Calculated properties

Crystal	Symmetry	System	Functional	Remark	Result	expt.
AgGa7	Fm-3m, cubic	neutral Ag_Ga (next to 2 Ag and 10 Ga), Ga-rich case, periodic cell with 32 atoms	HSE06	doubtful: it includes the strain energy of another functional's geometry	defect formation energy -0.75 eV	-
half-Heusler NbIrGe	F-43m, cubic	neutral Ir_Ge, 48-atom supercell	r2SCAN+D3(BJ)	-	theoretical gap between filled and empty levels 0.000 eV	-
Zn2SeTe	Cm	neutral Li interstitial, 36-atom cell, from the pure elements	vdW-DF3-opt1	doubtful: it includes the strain energy of another functional's geometry	defect formation energy 0.06 eV	-
(101)-oriented MoCo3Al2 surface	P4/mmm, tetragonal	film thickness 7.9 Å	r2SCAN	-	density of states within about 0.2 eV of the Fermi level 0.661 states/eV per atom	-
(100)-oriented Ge2Si2C surface	Imm2, orthorhombic	film thickness 7.1 Å	HSE06	doubtful: it includes the strain energy of another functional's geometry	surface energy 1.31 J/m2	-
Zr8CuNiGa2	P422, tetragonal	-	r2SCAN	-	density 7.008 g/cm³; mean distance to the nearest neighbour 2.745 Å; lattice constant a 6.665 Å; lattice constant c 5.289 Å; mean distance from Ni to its 10 nearest neighbours 2.765 Å; mean distance from Cu to its 10 nearest neighbours 2.770 Å	-
BiSbSe2Te	P21/m, monoclinic	-	LDA	doubtful: the gap is so narrow that the bands may be inverted	mean electron mass 0.10 m_e	-
CaScTaIr2	-	(100) film, about 9 Å thick	PBEsol	-	work function 3.55 eV	-
LiMgPtSb	F-43m, cubic	-	vdW-DF3-opt1	-	density of states within about 0.4 eV of the Fermi level 0.157 states/eV per atom	-
MgRuIrSn	F-43m	neutral Ru-on-Mg antisite, 32-atom cell	PBEsol	doubtful: the average over energy may be far from the value at the Fermi level itself, and can even change the other way	density of states within about 0.4 eV of the Fermi level 0.506 states/eV per atom	-
WAs2	C2/m, monoclinic	Ru_W, sublattice concentration 1/12	AM05	doubtful: it includes the strain energy of another functional's geometry	substitution energy -0.06 eV	-
Co3Ni	P-6m2, hexagonal	-	AM05	-	density of states within about 0.4 eV of the Fermi level 1.073 states/eV per atom; spin polarisation near the Fermi level -50.30 %; largest spin moment on one atom 1.557 μB	-
Si11C	P-4m2	neutral Si vacancy (site 5 of 6), 48-atom cell, Si-rich	HSE06	doubtful: it includes the strain energy of another functional's geometry	defect formation energy 3.71 eV	-
SC16 GaAs	-	Fe_Ga, sublattice concentration 1/16	B1WC	doubtful: the moment doesn't fit the electron count, so bands are partly filled on this k-mesh	theoretical gap between filled and empty levels 0.000 eV; net spin moment of the cell 4.747 μB; largest spin moment on one atom 3.549 μB	-
Ni5SbGe2S8	P1, triclinic	small pair separation	r2SCAN	-	shortest distance between the two Sb atoms 4.421 Å	-
Mg2Pb3S4Se	R-3m, rhombohedral	-	PBEsol	-	mean electron mass 0.29 m_e	-
TiO2-II	Pbcn, orthorhombic	Re_Ti, sublattice concentration 1/8	vdW-DF-C09	-	net spin moment of the cell 3 μB; largest spin moment on one atom 1.874 μB	-
HfZrNbS6	P312	-	r2SCAN+D3(BJ)	-	volume 21.3 Å³/atom	-
Nb10Ga6C	P-31m, trigonal	Sn_Ga, sublattice concentration 1/12	HSE06	-	density of states within about 0.4 eV of the Fermi level 0.396 states/eV per atom	-
Y3Ni6Al2	Im-3m, cubic	Zn_Al, sublattice concentration 1/8	r2SCAN	-	lattice constant a 8.875 Å; mean distance from the doped site to its 6 nearest neighbours 2.472 Å; change in volume per atom -0.210 %	-
1T-NbS2	P-3m1	N substituting for S, 1 in 18	HSE06+D3(BJ)	-	density of states within about 0.4 eV of the Fermi level 0.235 states/eV per atom	-
YVO4	I41/amd	-	HSE06	-	theoretical widest gap near the Fermi level 4.588 eV; theoretical gap between filled and empty levels 4.588 eV	band gap 3.7 eV (host lattice of activated phosphor)
CdPtGe	Pnma, orthorhombic	-	PBEsol	-	energy of formation -0.34 eV/atom	-
NaGaSe2	I-42d, tetragonal	-	MACE-MPA-0 (machine-learned potential)	-	shear modulus (Hill average) 8.25 GPa; Young's modulus (Hill average) 22.55 GPa; elastic constant C11 60.74 GPa; elastic constant C12 21.95 GPa; elastic constant C13 24.62 GPa; elastic constant C33 23.98 GPa	-